We ran HSE06 on tetragonal Au1 Ti1 Zr1 (space group I4mm) and found that its lowest zone-centre optic mode frequency (negative when imaginary) is 110.6 cm-1.

We ran EAM (force field) on monoclinic Ag1 Al10 Cu1 (space group C2/m) and found that its bulk modulus K is 88 GPa.

We ran rVV10 on monoclinic Br1 Cl1 I6 Mg4 (space group Cm) and found that its ΔH_f is -1.51 eV/atom.

When hexagonal C1 Ti3 Zn1 (space group P6_3/mmc) is calculated with PBEsol, the calculated energy gap is 0.00 eV.

We ran PET-OMat-S (machine-learned potential) on tetragonal Ir1 Pt1 W2 (space group P4/mmm) (remark: without LO-TO splitting) and found that its highest Γ-point phonon frequency is 188 cm-1.

When tetragonal Ag1 Cu8 (space group I4/mmm) is calculated with optPBE-vdW, the ΔH_f is 0.04 eV/atom.

We ran MACE-MPA-0 (machine-learned potential) on orthorhombic Ca1 Sn2 (space group Cmcm) and found that its ΔH_f is -0.43 eV/atom.

When monoclinic Cd1 Cl1 I1 Mg1 O2 Pb1 (space group Cm) is calculated with MACE-MPA-0 (machine-learned potential), the lowest zone-centre optic mode frequency (negative when imaginary) is 56.62 cm-1.